formula, space group, system, theory, ΔHf [eV per atom]
Cu₃Ni₄GeV₁₆O₄₈, No. 5, -, DFT-r2SCAN, -2.2
BaGeN₂, No. 64, without spin polarization, r2SCAN+rVV10, -0.8
tetraindium triselenide, No. 58, -, r2SCAN+rVV10, -0.6
SnTb₂S₅, No. 55, -, r2SCAN+rVV10, -1.7
Pd₅V₃, No. 55, -, DFT-r2SCAN, -0.3
Ba₃Ge₅, No. 63, -, DFT (LDA), -0.6
In₇Mg₈BiSe₁₆S₄, No. 156, -, HSE06+D3, -1.0
rocksalt ZrSe, No. 225, -, DFT-r2SCAN, -1.2
Hg₂Ir₂B, No. 63, -, DFT-r2SCAN, 0.1
W15Mo16Pd, F-43m, -, DFT-r2SCAN, 0.0
In₂Ca₂Sr₂N, No. 141, -, DFT-r2SCAN, -0.7
SrCa2Sb2, P-3m1, -, HSEsol, -1.2
RhPb₈Ge₇F₄₈, No. 2, -, PBE0, -2.5
HgCd2Te3, I-4m2, -, r2SCAN+rVV10, -0.4
SrRh2Zn9, I41/amd, -, DFT-r2SCAN, -0.3
MgAl2GeN4, Pmn21, -, r2SCAN+rVV10, -1.2
Al₂Cu₉La₃, No. 71, -, DFT-r2SCAN, -0.2
Nb₄SiC₂, No. 194, -, DFT-r2SCAN, -0.5
Zn₂TeS, No. 115, -, r2SCAN+rVV10, -0.7
In₄SiS₄, No. 205, -, DFT-r2SCAN, -0.6
Zr₇O₁₁N₂, No. 1, -, DFT-r2SCAN, -3.4
NiNb₂Se₅, No. 63, -, r2SCAN+rVV10, -0.8
Cd₂HgO₃, No. 166, -, DFT-r2SCAN, -1.0
IrV₁₂Ge₃, No. 47, -, DFT-r2SCAN, -0.4